Calculated properties

Task: estimate the DFT (PBEsol) result for Cs3Sc2AlSb3H3 (R3).
Answer: arithmetic mean of the Voigt and Reuss shear moduli 8.81 GPa, VRH Young's modulus 23.36 GPa, stiffness matrix element C11 44.32 GPa, stiffness matrix element C12 25.75 GPa and stiffness matrix element C13 13.73 GPa

Q: What does PET-OMAD-S (machine-learned potential) give for Pb3SSe2 (C2/c)?
A: The arithmetic mean of the Voigt and Reuss shear moduli is 23.03 GPa, the VRH Young's modulus is 59.70 GPa, the Poisson's ratio (Voigt–Reuss–Hill average) is 0.296, the polycrystalline P-wave velocity is 3.120 km/s, the speed of sound (shear waves, polycrystal) is 1.680 km/s and the elastic Debye temperature θ_D is 184.9 K.

Task: estimate the MACE-MPA-0 (machine-learned potential) result for InGa2BSb4 (R3m).
Answer: arithmetic mean of the Voigt and Reuss shear moduli 20.57 GPa, VRH Young's modulus 54.18 GPa, stiffness matrix element C11 76.13 GPa, stiffness matrix element C12 33.07 GPa, stiffness matrix element C13 31.73 GPa and stiffness matrix element C33 102.7 GPa

Task: estimate the PET-OMat-S (machine-learned potential) result for Sr2CuZn (R3m).
Answer: arithmetic mean of the Voigt and Reuss shear moduli 11.12 GPa, VRH Young's modulus 27.98 GPa, stiffness matrix element C11 40.85 GPa, stiffness matrix element C12 17.43 GPa, stiffness matrix element C13 10.29 GPa and stiffness matrix element C33 24.10 GPa

Q: What does vdW-DF3-opt1 give for Cu7Ga (Fm-3m)?
A: The arithmetic mean of the Voigt and Reuss shear moduli is 59.84 GPa, the VRH Young's modulus is 159.7 GPa, the stiffness matrix element C11 is 204.3 GPa, the stiffness matrix element C12 is 139.5 GPa, the stiffness matrix element C44 is 90.13 GPa and the Poisson's ratio (Voigt–Reuss–Hill average) is 0.335.

Task: estimate the PET-OMAD-S (machine-learned potential) result for Mg2CdZn2Te5 (I-4m2).
Answer: arithmetic mean of the Voigt and Reuss shear moduli 15.60 GPa, VRH Young's modulus 41.43 GPa, stiffness matrix element C11 64.77 GPa, stiffness matrix element C12 20.71 GPa, stiffness matrix element C13 33.71 GPa and stiffness matrix element C33 55.04 GPa

Task: estimate the MACE-MPA-0 (machine-learned potential) result for Sr2PbGeO4 (Pmm2) (remark: doubtful: it relaxed to a cell whose proportions differ from the given one's by over 8%).
Answer: arithmetic mean of the Voigt and Reuss shear moduli 11.63 GPa, VRH Young's modulus 29.54 GPa, highest zone-center phonon frequency of the computed cell 705.9 1/cm, excess enthalpy over a mechanical mixture of Pmmn SrGeO2 and Pmmn SrPbO2 -7.824 meV per atom, Poisson's ratio (Voigt–Reuss–Hill average) 0.270 and polycrystalline P-wave velocity 2.754 km/s

Q: What does DFT (PBEsol) give for IrPd7 (Fm-3m)?
A: The arithmetic mean of the Voigt and Reuss shear moduli is 74.01 GPa, the VRH Young's modulus is 200.3 GPa, the stiffness matrix element C11 is 285.6 GPa, the stiffness matrix element C12 is 198.6 GPa, the stiffness matrix element C44 is 105.7 GPa and the Poisson's ratio (Voigt–Reuss–Hill average) is 0.353.

Task: estimate the r2SCAN meta-GGA result for SnGe2SiS8 (P-4).
Answer: arithmetic mean of the Voigt and Reuss shear moduli 15.21 GPa, VRH Young's modulus 37.36 GPa, stiffness matrix element C11 42.38 GPa, stiffness matrix element C12 0.06 GPa and stiffness matrix element C13 23.70 GPa

Q: What does PET-OMat-S (machine-learned potential) give for Ti3ZnAl3Si2 (P-62m)?
A: The arithmetic mean of the Voigt and Reuss shear moduli is 50.78 GPa, the VRH Young's modulus is 133.3 GPa, the stiffness matrix element C11 is 188.8 GPa, the stiffness matrix element C12 is 94.95 GPa, the stiffness matrix element C13 is 90.68 GPa and the stiffness matrix element C33 is 148.7 GPa.

Q: What does PET-OMAD-S (machine-learned potential) give for Y2AuCuGe2 (P3m1)?
A: The arithmetic mean of the Voigt and Reuss shear moduli is 52.40 GPa, the VRH Young's modulus is 133.3 GPa, the stiffness matrix element C11 is 185.1 GPa, the stiffness matrix element C12 is 81.92 GPa, the stiffness matrix element C13 is 66.98 GPa and the stiffness matrix element C33 is 110.8 GPa.

Q: What does PET-OMAD-S (machine-learned potential) give for Mg4SSe2Te (C2/m)?
A: The arithmetic mean of the Voigt and Reuss shear moduli is 38.19 GPa, the VRH Young's modulus is 94.10 GPa, the Poisson's ratio (Voigt–Reuss–Hill average) is 0.232, the polycrystalline P-wave velocity is 5.152 km/s, the speed of sound (shear waves, polycrystal) is 3.044 km/s and the elastic Debye temperature θ_D is 364.6 K.